At the LAK on r²SCAN geometries level, an H atom (of a hydroxyl; nearest O at 0.963 and 2.64 Å; its O has Zn at 1.95 Å (which has 4 O), In at 2.19 Å (6 O)) at interstitial H (charge -1; as a hydroxyl; nearest metals Zn at 2.5 Å, Ga at 2.7 Å, In at 2.9 Å, Ga at 3.3 Å and Ga at 3.6 Å) in a-InGaZnO4 at a low density of 5.24 g/cm³ (remark: such values missed their lab check, which had only other elements; a learned potential made the glass; metals trap two of the electrons, and in HSE06 such forms are almost never as stable as charge +1; includes a lasting rearrangement of the glass) shows a ²H quadrupole coupling constant C_Q of 0.314 MHz and an electric-field-gradient (EFG) asymmetry η of 0.07.